Simulation summary

When a neutral H-site vacancy in FeMg2H6 [Fm-3m, no. 225] (36-atom cell) is calculated with DFT (r2SCAN), the avg. 1NN radial relaxation around the defect (+ outward, − inward) is -0.004 angstrom and the displacement d_max of the most displaced host atom is 0.107 angstrom.
When a neutral Ru-on-P antisite (9-fold site) in Ru6YP4 [P-6m2, no. 187] (33-atom cell) is calculated with DFT (r2SCAN), the avg. 1NN radial relaxation around the defect (+ outward, − inward) is 0.008 angstrom and the displacement d_max of the most displaced host atom is 0.049 angstrom.
When a neutral Zn-site vacancy in Zn2CdS3 [Imm2, no. 44] (30-atom cell) is calculated with DFT (r2SCAN), the avg. 1NN radial relaxation around the defect (+ outward, − inward) is -0.021 angstrom and the displacement d_max of the most displaced host atom is 0.084 angstrom.
We ran DFT (r2SCAN) on a neutral Zn-on-Ag antisite (site 2 of 3) in InZn3Ag4Sr2 [P-4m2, no. 115] (30-atom cell) and found that its avg. 1NN radial relaxation around the defect (+ outward, − inward) is -0.076 angstrom and its displacement d_max of the most displaced host atom is 0.085 angstrom.